Simulation summary

r²SCAN run on Ce2FeNiN in P4/mmm, No. 123 finished: elastic stiffness constant C33 = 338.2 GPa, elastic stiffness constant C44 = 10.17 GPa, polycrystalline Poisson's ratio ν (Hill average) = 0.386
r²SCAN run on Hf4NbN4 in I4/m finished: elastic stiffness constant C33 = 499.4 GPa, elastic stiffness constant C44 = 133.6 GPa, polycrystalline Poisson's ratio ν (Hill average) = 0.249, polycrystalline longitudinal elastic wave velocity v_l = 6.011 km/s, polycrystalline shear wave velocity = 3.476 km/s, θ_D from elastic constants = 494.1 K
HSE06 run on K5AuP2 in R-3m finished: elastic stiffness constant C33 = 55.17 GPa, elastic stiffness constant C44 = 5.07 GPa, polycrystalline Poisson's ratio ν (Hill average) = 0.317, polycrystalline longitudinal elastic wave velocity v_l = 3.318 km/s, polycrystalline shear wave velocity = 1.718 km/s, θ_D from elastic constants = 183.5 K
PBEsol run on BaPbTeO6 in P312, No. 149 finished: elastic stiffness constant C33 = 87.98 GPa, elastic stiffness constant C44 = 31.46 GPa, polycrystalline Poisson's ratio ν (Hill average) = 0.322, polycrystalline longitudinal elastic wave velocity v_l = 4.454 km/s, polycrystalline shear wave velocity = 2.284 km/s, θ_D from elastic constants = 299.0 K